Q: What does MACE-MPA-0 (machine-learned potential) give for SrSc2S4 [Cmcm]?
A: The elastic Debye temperature is 388.6 K.

Task: estimate the PET-OMat-S (machine-learned potential) result for Nb1 Rb3 S2 Te2 [Fmm2].
Answer: elastic Debye temperature 119.3 K

Task: estimate the MACE-MPA-0 (machine-learned potential) result for Bi1 P1 S1 [Pnma] (remark: doubtful: it relaxed to a cell whose proportions differ from the given one's by over 8%).
Answer: elastic Debye temperature 176.4 K

Q: What does GGA-PBEsol give for B2 Ba2 Mn1 O6 [C2/m] (remark: not the ground state)?
A: The elastic Debye temperature is 362.3 K.